First-principles data

According to r2SCAN+rVV10, atomic F adsorbed on TiN(111), with a full layer of O in the places of the next N (coverage 1.08 per nm²) (remark: an idealized termination; a bond of the surface opens) has a min. d(F–Ti), adsorbate F to surface Ti of 1.75 Å.